Computed values

a-SiO₂ with an OH site density of 4.1 sites/nm², reaction O-[C3H9Si]* + Zr(NMe2)4 → O-Zr(NMe2)3* + [C3H9Si]NMe2 (Zr(NMe2)4 = tetrakis(dimethylamido)zirconium) at a full inhibitor layer of (dimethylamino)trimethylsilane (bound by SiMe3(NMe2) + H* → SiC3H9* + C2H7N; 2.8 per nm²), less one molecule per cell,, 1.45 nm² cell by r2SCAN+rVV10 (remark: one patch of a glass that a learned potential made; the slab has a lower form) => Bader charge of the reacting O atom at the transition state -1.68 e, Bader charge of the reacting Si atom at the transition state 2.98 e, Bader charge of the reacting Zr atom at the transition state 2.35 e, Bader charge of the reacting N atom at the transition state -1.24 e
amorphous HfO2 with 6.7 OH per nm², reaction O-H* + Hf(MeCp)2Me(OMe) → O-Hf(MeCp)2(OMe)* + CH4 (Hf(MeCp)2Me(OMe) = methoxo(methyl)bis(methylcyclopentadienyl)hafnium) at a full inhibitor layer of acetylacetone (enol) (bound by Hacac + OH* → C5H7O2* + H2O; 3.3 per nm²), 1.19 nm² cell by r2SCAN+rVV10 (remark: a spectator ligand has slipped on or left its metal; a surface atom is drawn up, over an unknown barrier; an unconfirmed saddle; one patch of a glass that a learned potential made) => Bader charge of the reacting O atom at the transition state -1.29 e, Bader charge of the reacting H atom at the transition state 0.46 e, Bader charge of the reacting Hf atom at the transition state 2.42 e, Bader charge of the reacting C atom at the transition state -0.48 e
a-Al₂O₃ with an OH site density of 7.2 sites/nm², reaction O-H* + PH3 → O-PH2* + H2, 1.11 nm² cell by r2SCAN+rVV10 (remark: one patch of a glass that a learned potential made; other bonds change too; the slab has a lower form) => Bader charge of the reacting O atom at the transition state -1.45 e, Bader charge of the reacting P atom at the transition state 1.59 e